First-principles data

According to r²SCAN, a neutral oxygen interstitial (O_i) in TaSnS2 (space group P63/mmc, #194) (32-atom cell, from the pure elements) has a defect formation energy of -2.1 eV. According to HSE06@PBE, a sheet of GeS2 (space group P42/nmc) (3 layers) has a calculated smallest direct gap of 2.505 eV. At the r²SCAN level, a nanosheet of Cd2PbBr6 shows a calculated band gap of 3.8 eV. According to GGA-PBEsol, a neutral selenium-on-sulfur antisite (Se_S) (next to 2 Hf and 1 Sn) in a sheet of Hf3SnSe2S6 (36-atom cell) has an electron affinity of 6.1 eV. According to r²SCAN, Sc2Ni2Sn (100) (space group P4/mbm, #127) (3.5 Å film) has a work function of 3.2 eV. According to PBE+D3(BJ), chlorine replacing sulfur (Cl_S) (next to 3 In) in ordered In0.25Ga0.75Se0.5S0.5 (space group P3m1, #156) (1 in 8) has a substitution energy of 0.7 eV. At the MACE-MPA-0 (machine-learned potential) level, the (10-10) surface of NiAl (nickel monoaluminide) (space group R-3m, #166) (4.7 Å film) shows a surface energy of 1.4 J/m2. At the PBE+D3(BJ) level, germanium replacing gallium (Ge_Ga) (next to 1 Ga and 3 S) in ordered In0.5Ga0.5S0.5Se0.5 (space group P3m1, #156) (1 in 8) shows a lattice constant a of 3.839 Å, a lattice constant c of 16.04 Å, a mean distance from the doped site to its 4 nearest neighbours of 2.495 Å and a change in volume per atom of 0.819 %. At the GGA-PBEsol level, SnSi2 (space group I4/mmm, #139) shows a volume of 19 Å³/atom. According to GGA-PBEsol, RhCo (11-20) (space group P-6m2, #187) (3.9 Å film) has a work function of 4.6 eV. At the SCAN level, ordered In0.8Al0.2P0.8Sb0.2 (space group I-4, #82) (remark: doubtful: it includes the strain energy of another functional's geometry) shows an energy of formation of -0.4 eV/atom. At the r²SCAN level, the (010) surface of ZrTi2N3 (space group Immm) (8.8 Å film) shows a calculated band gap of 0.0 eV. At the rev-vdW-DF2 level, a sheet of WMoS2Se2 (space group Pm) (1 layer) shows an ionization energy of 5.7 eV. At the DFT-LDA level, ordered Hf0.5Zr0.5O2 (010) (space group Pc, #7) (5.0 Å film) shows an ionization energy of 7.4 eV. At the GGA-PBE level, antiperovskite Ca3SnO (space group Pm-3m) (remark: doubtful) shows a shear modulus (Hill average) of 45.23 GPa, a Young's modulus (Hill average) of 106.1 GPa, an elastic constant C11 of 104.5 GPa, an elastic constant C12 of 28.86 GPa, an elastic constant C44 of 50.95 GPa and a Poisson's ratio (Hill average) of 0.173. At the WC level, the (110) surface of InN (space group F-43m) (10.6 Å film) (remark: doubtful: it includes the strain energy of another functional's geometry) shows a surface energy of 1.4 J/m2. At the r2SCAN+rVV10 level, a neutral sulfur-site vacancy (V_S) in ordered SnS0.5Se1.5 (space group P3m1, #156) (24-atom cell) shows a calculated widest gap near the Fermi level of 0.501 eV and a calculated gap between filled and empty levels of 0.501 eV. According to GGA-PBEsol, rock-salt AgF (space group Fm-3m) has a calculated band gap of 0.0 eV. In the lab, it shows a band gap of 2.8 eV. According to GGA-PBEsol, ordered Ge0.5Sn0.5C (11-20) (space group R3m, #160) (5.1 Å film) (remark: doubtful: it includes the strain energy of another functional's geometry) has a surface energy of 1.0 J/m2. At the GGA-PBEsol level, ordered In0.2Ga0.8P0.4Sb0.6 (space group Imm2, #44) shows an energy of formation of -0.2 eV/atom. At the PBEsol+D3 level, a neutral S vacancy (site 2 of 3) in Al4SeS3 (space group P3m1) (32-atom cell, from the pure elements) (remark: doubtful: it includes the strain energy of another functional's geometry) shows a defect formation energy of 3.8 eV. According to GGA-PBEsol, a (001)-oriented film of Cu (copper) (about 7 Å thick, with Sn for the outermost Cu) has a mean distance to the nearest neighbour of 2.530 Å, a height between the outermost atoms of 6.381 Å and a distance from a replaced site to the nearest atom of the rest of the film of 2.906 Å. According to GGA-PBEsol, MgHf2O5 (001) (space group Cmcm, #63) (10.4 Å film) has an electron affinity of 1.8 eV. According to GGA-PBE, the (110) surface of FeAl (iron monoaluminide) (space group Pm-3m, #221) (4.0 Å film) has a work function of 4.2 eV.